Crystal; Symmetry; Case; Method; Remark; Result
gas-phase reaction Al(CH3)3 + HOSiH2OSiH2OH → Al(OSiH2OSiH2OH)(CH3)2 + CH4; -; "path: direct proton transfer from the second OH; second reactant: a molecular model of a pair of neighbouring silanols; surface modeled: silica"; ωB97M-V//ωB97X-D3(BJ); -; "Eckart tunneling factor at the highest transition state (100 °C) 1; Eckart tunneling factor at the highest transition state (200 °C) 1; Eckart tunneling factor at the highest transition state (300 °C) 1; Eckart tunneling factor at the highest transition state (400 °C) 1"
amorphous In-Ga-Zn oxide (In:Ga:Zn = 2:3:1); -; "Ga atom (bonded to 4 O; 3.83 Å from the defect) at an O vacancy holding one H (charge -1; as H on metal; the missing O was bonded to 1 In, 2 Ga and 1 Zn; nearest metals Ga at 1.6 Å, Ga at 1.8 Å, Zn at 2.5 Å, In at 2.8 Å and Ga at 3.3 Å)"; LAK on r2SCAN geometries; "such values missed their lab check; a learned potential made the glass; metals trap two of the electrons, and in HSE06 such forms are almost never as stable as charge +1"; quadrupole coupling C_Q of ⁷¹Ga -22.7 MHz
clean GaAs(110) slab; -; "O atom (in OH; bonded to H, and to Ga of the surface) of the adsorbed product of the step H2O → OH* + H* (H2O dissociates at a bond to H), coverage 0.74 per nm²"; r2SCAN ΔSCF on r2SCAN+rVV10 geometries; "its lab check passed, but had no case like this; the product may have lower forms"; core-level O 1s binding energy (from the vacuum level of the adsorbate-free surface, calibrated to one measured line) 535.15 eV
Si dangling bond (back-bonded to two Ge and one O) near the HfO2/SiO2/Si0.75Ge0.25(001) interface with Si0.75Ge0.25 strained to Si; -; 0.4 Å into the Si0.75Ge0.25 from interface 4, the lower (001) face of Si0.75Ge0.25 against SiO2, total charge 0, reaction: Si• + HF → Si-F + H; DFT (r2SCAN); "one path at one site in one model; an end point may not be fully relaxed; not checked against measurements"; reaction energy from separated reactants to separated products -0.36 eV
Rh(acac)(CO)2 adsorbed on Rh(111) precovered with 3.8 CO per nm²; -; 1.57 nm² cell, acac: acetylacetonate; rev-vdW-DF2; -; longest Rh-C bond length within the adsorbate 2.05 Å
surface-hydroxylated α-Al2O3(0001) with bridge-bonded OH at an areal density of 15.3 nm⁻²; -; band of the Al-O stretch of OH bonded to two Al (one mode per cell) at the reacting site after the step O-H* + O-SiMe2(NMe2)* → (O)2SiMe2* + HNMe2 (earlier: SiMe2(NMe2)2 binds at O-H and loses NMe2 as HNMe2), 1.4 nm² cell; r2SCAN+rVV10; "such values missed their lab check in r2SCAN+rVV10; the product may have lower forms; less sure, as it couples to atoms that were held"; harmonic wavenumber 664 cm-1
amorphous In-Ga mixed oxide with a molar In-to-Ga ratio of 1:1; -; "O atom (bonded to 1 In and 2 Ga; 3.41 Å from the defect) at interstitial H (charge +1; as a hydroxyl; nearest metals In at 2.5 Å, Ga at 2.7 Å, In at 2.7 Å, In at 2.8 Å and Ga at 2.9 Å)"; DFT (r2SCAN); "such values missed their lab check; a learned potential made the glass"; "quadrupole coupling C_Q of ¹⁷O 5.78 MHz; field-gradient asymmetry η 0.36"
monoclinic hafnia; P2_1/c; pair made of a Nb dopant on a Hf site and a Si dopant on a Hf site, net spin 2 μB at charge -1 and 1 μB at charge -2, in a metastable form at charge -2; hybrid DFT (HSE06); such values missed their lab check; "relaxation energy (charge -1, from the geometry of charge -2) 0.89 eV; Huang Rhys factor (charge -1, from the geometry of charge -2) 24; effective phonon energy (charge -1, along the -1/-2 configuration coordinate) 29 meV; effective phonon energy (charge -2, along the -1/-2 configuration coordinate) 27 meV"
interstitial oxygen near the interface between amorphous HfO2 and the underlying amorphous InGaZnO4; -; 0.0 Å into the amorphous HfO2 from interface 1, bonded to 2 O at charge +2, bonded to 1 Ga + 1 Hf + 1 Zn at charge -2; TASK; "one site in one model; includes a wider rearrangement of the stack; the defect moves or rebonds away from this site; its depth differs with its charge; the same calculation in HSE06 missed its lab check"; effective correlation energy U (charge +1) 0.94 eV
the reaction Ti(C6H6)2* → Ti(C6H6)* + C6H6* on Si-terminated C54-TiSi2(111) precovered with 8.8 Cl per nm²; -; 1.82 nm² cell; harmonic transition-state theory on optB88-vdW//rev-vdW-DF2; "the same calculation in rev-vdW-DF2 missed its lab check on clean surfaces' barriers; the layer has a lower arrangement that the search missed; the barrier may be far too high, as the path may not begin at the reactant's lowest pose; the surface itself rearranges; the layer rearranges into a higher form than its reference, and a lower one may exist; may include a further rebuilding of the surface; any barrier to entering the layer is left out; DFT didn't follow the whole path; may be too fast, as any rise to the separated fragments isn't counted"; log10 of the reaction probability per collision from the gas (300 °C, if the layer doesn't block it) 0.0
Tl-doped 4H-SiC (P6₃mc, 1.3×10²¹ cm⁻³, 2.78% of C sites substituted); -; periodic array of neutral dopants, site beside 4 Si (hexagonal), at the undoped r2SCAN lattice, site symmetry 3m, no spin-orbit coupling; DFT (r2SCAN); "not checked against measurements; another form is close in energy, and other methods may prefer it"; "magnetic moment per dopant 0.58 μB; magnetic moment on Tl 0.12 μB; magnetic moment on Tl's neighbors 0.11 μB"
GaN (gallium(III) nitride); -; pair made of a F dopant on a N site and a Zn dopant on a Ga site, charge 0, spin 1/2, about C1 symmetry, nucleus: Ga with 3 N at 1.95 to 1.96 Å, with the most spin; DD-PBE0 on HSE06 geometries; this charge is never the stable one; "quadrupole coupling eQVzz/h of ⁶⁹Ga 26.7 MHz; net spin on the atom (in its Voronoi cell) 0.371 electrons"
amorphous In-Ga oxide (In:Ga = 1:2); -; O atom (bonded to 1 In and 2 Ga at 1.84 to 2.12 Å) (the lower in coupling of 2 such), defect-free, quenched sample 4; DFT (r2SCAN); "such values missed their lab check; a learned potential made the glass"; "quadrupole coupling C_Q of ¹⁷O 4.76 MHz; field-gradient asymmetry η 0.25"
Ir (iridium); Fm-3m; random distribution of Pt on the Ir sublattice, 25.0 per 100 lattice sites, atoms at rest, averaged over directions; PBEsol + Kubo-Greenwood; spin-orbit coupling, which is left out, would probably raise it; "residual resistivity 12.9 μΩ cm; residual resistivity per defect concentration 0.52 μΩ cm per % of sites"
non-crystalline InGaZnO4; -; "Zn atom (bonded to 4 O; 2.52 Å from the defect) at interstitial H (charge +1; as a hydroxyl; nearest metals In at 2.5 Å, Zn at 2.5 Å, Zn at 2.5 Å, Ga at 2.8 Å and Zn at 3.1 Å)"; HSE06 on r2SCAN geometries; "such values missed their lab check; a learned potential made the glass"; quadrupole coupling C_Q of ⁶⁷Zn 13.9 MHz
the reaction TaBr5* + H* → TaBr4* + HBr* on Si-terminated TaSi2(10-12) precovered with 13.8 H per nm²; -; 1.53 nm² cell; rev-vdW-DF2; "the barrier may be too high, as the path starts above the reactants' lowest state; the layer rearranges into a higher form than its reference, and a lower one may exist"; "Ta-Br distance in the transition state (breaking bond) 3.57 Å; Br-H distance in the transition state (forming bond) 1.46 Å; magnitude of the transition state's imaginary frequency (rigid slab) 36 cm-1; net Bader charge on the adsorbate in the transition state 0.08 e; zero-point correction to the forward barrier -0.04 eV"